Crystal  Symmetry  Case  Functional  Result
O3-NaScO2  -  +1.5% biaxial strain in the (0001) plane  PET-OMat-S (machine-learned potential)  total energy per atom referenced to zero strain 5.082 meV/atom; mean in-plane stress σ_∥ (positive = tensile) 4.405 GPa
monoclinic sodium scandium gold oxide NaSc2AuO4  C2/m, #12  -2.4% uniaxial strain along [100], other dimensions held  GGA-PBE  total energy per atom referenced to zero strain 8.167 meV/atom; applied uniaxial stress (σ > 0 for tension) -7.456 GPa
wurtzite aluminum arsenide  -  +1% biaxial strain in the (0001) plane  CHGNet 0.3.0 (machine-learned potential)  total energy per atom referenced to zero strain 0.853 meV/atom; mean in-plane stress σ_∥ (positive = tensile) 0.493 GPa
monoclinic gallium aluminum nitride Ga3AlN4  Pm, #6  -2% biaxial strain in the (001) plane  GFN1-xTB (tight binding)  total energy per atom referenced to zero strain 6.540 meV/atom; mean in-plane stress σ_∥ (positive = tensile) -4.192 GPa
Ta3Nb3Ga2  Pmm2  -1% uniaxial strain along [100]  PET-OMAD-S (machine-learned potential)  total energy per atom referenced to zero strain 1.356 meV/atom; applied uniaxial stress (σ > 0 for tension) -2.571 GPa
In2PO5  P-1  -1.5% biaxial strain in the (001) plane, other dimensions held  MACE-MPA-0+D3(BJ) (machine-learned potential)  total energy per atom referenced to zero strain 4.719 meV/atom; mean in-plane stress σ_∥ (positive = tensile) -4.070 GPa
LiCaN  Pnma  -2% biaxial strain in the (001) plane  GGA-PBEsol  total energy per atom referenced to zero strain 5.581 meV/atom; mean in-plane stress σ_∥ (positive = tensile) -3.038 GPa
SnGe7  Pmm2  +1.6% biaxial strain in the (001) plane  GGA-PBE  total energy per atom referenced to zero strain 4.604 meV/atom; mean in-plane stress σ_∥ (positive = tensile) 1.852 GPa